Computed values

Sn$_4$Se$_3$SC$_4$N$_4$F$_4$ (space group Pm, No. 6), -0.75% biaxial strain in the (001) plane by r2SCAN+rVV10 => mean atomic volume 20 Å³/atom
LaPt$_2$Ga$_2$ (space group P4/nmm, No. 129) by SCAN => electronic DOS in a window of about ±0.2 eV centered on the Fermi energy 0.681 states/eV per atom
NbAu (space group P4/mmm, No. 123) by MACE-MPA-0 (machine-learned potential) => compression modulus 202 GPa
Mg$_2$MnGa$_3$ (space group R$\bar{3}$m, No. 166) by PBEsol+DMFT => highest long-lived on-site d-electron moment in the paramagnetic (PM) phase 2.001 μ_B, maximum short-time (τ = 0) d-shell moment 2.664 μ_B